## La3Sc2Zn3 (space group No. 71)
r²SCAN results
net moment: 0.0 μB/atom

## KPt3O6 (space group No. 65)
r²SCAN results
net moment: 0.1 μB/atom